Calculated properties

Q: What does r2SCAN give for a substitutional Ce impurity in cubic diamond (C) (charge +2)?
A: The minimum principal value of the onsite force-constant tensor Φ$_{ii}$ of the cerium atom is 32.1 eV/Å², the intermediate principal on-site spring constant k$_{mid}$ of cerium is 32.1 eV/Å² and the Ce self-force constant along the stiffest principal axis is 78.1 eV/Å².